Simulation summary

| Compound | Space group | Case | Theory | Result |
|---|---|---|---|---|
| VN | P-6m2 | Mn on V's site | DFT-r2SCAN | Bader charge on Mn 1.10 e; magnetic moment on the Mn atom 2.16 μB; V_rel -0.2 Å^3; closest Mn-N contact 2.03 Å; closest Mn-V contact 2.62 Å |
| AlOs | Pm3̄m | manganese dopant on an osmium site | DFT-r2SCAN | Bader charge on Mn 0.15 e; magnetic moment on the Mn atom 3.27 μB; V_rel 1.0 Å^3; closest Mn-Al contact 2.65 Å; closest Mn-Os contact 2.95 Å |